Calculated properties

## beta-GaSe [P63/mmc], Ta substituting for Se, 1 in 16
r2SCAN+D3(BJ) results
ΔE_sub: 5.57 eV

## monoclinic SnTe5 [P2/m], (100) facet, 16.4 Å thick film
HSE06 results
remark: doubtful: it includes the strain energy of another functional's geometry
surface energy: 0.27 J/m²